First-principles data

NbMo2 in Cmcm, at 6 GPa by SevenNet-l3i5 (machine-learned potential) => softest optical mode frequency at q = 0 (negative if unstable) 121.5 cm^-1
palladium ditelluride (PdTe2) in P-3m1, #164, -1% uniaxial strain along [11-20] by SevenNet-l3i5 (machine-learned potential) => softest optical mode frequency at q = 0 (negative if unstable) 71.47 cm^-1
LiIrSe2 in R-3m, +1.5% biaxial strain in the (11-20) plane by PBEsol => softest optical mode frequency at q = 0 (negative if unstable) 49.32 cm^-1
MoRhP in P-62m, #189 by MACE-MPA-0 (machine-learned potential) => softest optical mode frequency at q = 0 (negative if unstable) 88.97 cm^-1
K2NiF4-type dicalcium silicate, +4.5% shear strain between [001] and [100] by rigid-ion Morse (force field) => softest optical mode frequency at q = 0 (negative if unstable) 184.4 cm^-1
CdBi3N in Pm-3m, #221 by PBEsol => softest optical mode frequency at q = 0 (negative if unstable) -119.6 cm^-1
ordered Ga0.2Al0.8P0.2As0.8 in Imm2, #44, at 6 GPa by GFN1-xTB (tight binding) => softest optical mode frequency at q = 0 (negative if unstable) 25.86 cm^-1
Si5C in P3m1, -0.8% biaxial strain in the (0001) plane by PBEsol => softest optical mode frequency at q = 0 (negative if unstable) 95.02 cm^-1
TeBr3 in Cm, #8, at 1 GPa by optB88-vdW => softest optical mode frequency at q = 0 (negative if unstable) 37.04 cm^-1
Ta3AsP2 in P-6m2, #187 by HSE06 => softest optical mode frequency at q = 0 (negative if unstable) 130.2 cm^-1
hexagonal gallium(III) sulfide, -2% biaxial strain in the (0001) plane by r2SCAN => softest optical mode frequency at q = 0 (negative if unstable) 44.76 cm^-1, ⟨ε∞⟩ 5.609, polarization-averaged long-wavelength refractive index 2.368, optical anisotropy Δn (ne − no) 0.036; vs lab value: unstrained Ga2S3 (β, monoclinic, Cc): size of the birefringence 0.0239 (single crystal); unstrained Ga2S3 (γ, F-43m): electronic permittivity 5.8 (298 K, infrared reflectivity)
Sn2Ge7Si3 in P3m1, #156, +3% shear strain between [1-100] and [11-20] by GFN1-xTB (tight binding) => softest optical mode frequency at q = 0 (negative if unstable) 24.23 cm^-1
tungsten trioxide (WO3) in P2_1/c, #14, +2.4% shear strain between [001] and [010] by PET-OMat-S (machine-learned potential) (remark: doubtful) => softest optical mode frequency at q = 0 (negative if unstable) -41.54 cm^-1
CsTlHfF6 in P312, #149 by r2SCAN => softest optical mode frequency at q = 0 (negative if unstable) -33.74 cm^-1, ⟨ε∞⟩ 2.121, polarization-averaged long-wavelength refractive index 1.456, optical anisotropy Δn (ne − no) -0.075
ScRhPtPd in Pmmm, #47 by PBEsol => softest optical mode frequency at q = 0 (negative if unstable) 129.5 cm^-1, λ 0.370, electron mean free path (EMFP) at 300 K 5.566 nm
PdSi2 in Pnnm, #58 by HSE06 => softest optical mode frequency at q = 0 (negative if unstable) 59.60 cm^-1
Nb9Fe2Ru in C2/m, +2% biaxial strain in the (001) plane, other dimensions held by r2SCAN => softest optical mode frequency at q = 0 (negative if unstable) 94.77 cm^-1
VMnAl2 in F-43m, #216 by optB86b-vdW => softest optical mode frequency at q = 0 (negative if unstable) 204.4 cm^-1
CaO2 in Immm, at 2.5 GPa by PBEsol => softest optical mode frequency at q = 0 (negative if unstable) 232.6 cm^-1, directionally averaged lattice thermal conductivity κL at 300 K 12.06 W/m·K, κl,avg (300 K, no isotope scattering) 12.16 W/m·K
Ta2Si3C5 in P3m1, -2.25% uniaxial strain along [0001] by r2SCAN => softest optical mode frequency at q = 0 (negative if unstable) 65.97 cm^-1
Cu2MnGeSe3Te in Cm, #8 by PBEsol => softest optical mode frequency at q = 0 (negative if unstable) 49.73 cm^-1
VRh in P2/m, #10, +2% biaxial strain in the (001) plane, other dimensions held by r2SCAN => softest optical mode frequency at q = 0 (negative if unstable) 112.7 cm^-1
MgZn2O3 in Cmc2_1, #36 by r2SCAN => softest optical mode frequency at q = 0 (negative if unstable) 108.4 cm^-1, ⟨ε∞⟩ 3.630, polarization-averaged long-wavelength refractive index 1.905
Mg2HgGe in Fm-3m, #225 by vdW-DF2 => softest optical mode frequency at q = 0 (negative if unstable) 63.04 cm^-1
TiZr2N in Immm, #71 by PBEsol => softest optical mode frequency at q = 0 (negative if unstable) 170.0 cm^-1
LiSnAs in R-3m, #166, -1% biaxial strain in the (10-10) plane by r2SCAN => softest optical mode frequency at q = 0 (negative if unstable) 59.89 cm^-1
Mg3SnTe4 in I-42m by PET-OMAD-S (machine-learned potential) => softest optical mode frequency at q = 0 (negative if unstable) 45.13 cm^-1
palladium silicide (Pd2Si) in P4/nmm, #129 by PBEsol => softest optical mode frequency at q = 0 (negative if unstable) 72.62 cm^-1, basal-plane ρe-ph at 300 K 18.88 micro-ohm cm, c-axis resistivity due to electron-phonon scattering at 300 K 21.69 micro-ohm cm, λ 0.203, electron mean free path (EMFP) at 300 K 16.88 nm; vs lab value: Pd2Si (Fe2P type, P-62m): resistivity 13.7 μΩ cm (single crystal, along c, 298 K); Pd2Si (P-62m): resistivity 18.91 μΩ cm (single crystal, in the basal plane, 293 K)
ordered Hg0.75Cd0.25S in P-43m, #215 by r2SCAN => softest optical mode frequency at q = 0 (negative if unstable) 17.83 cm^-1
Ti3MnFe2 in P4/mmm, #123, at 4 GPa by PET-OMat-S (machine-learned potential) => softest optical mode frequency at q = 0 (negative if unstable) 115.9 cm^-1
ordered MoS0.5Se0.5Te in R3m, #160, +2.4% biaxial strain in the (0001) plane by rVV10 => softest optical mode frequency at q = 0 (negative if unstable) 26.21 cm^-1
LuAg2GaS4 in I-4, #82 by HSE06 => softest optical mode frequency at q = 0 (negative if unstable) 35.41 cm^-1